Simulation summary

the gas-phase protolysis Ti(CH3O)3F + CH3OH → Ti(CH3O)4 + HF by ωB97M-V//ωB97X-D3(BJ) => κ$_{Eck}$ at 100 °C for the highest-lying TS 1, κ$_{Eck}$ at 200 °C for the highest-lying TS 1, κ$_{Eck}$ at 300 °C for the highest-lying TS 1, κ$_{Eck}$ at 400 °C for the highest-lying TS 1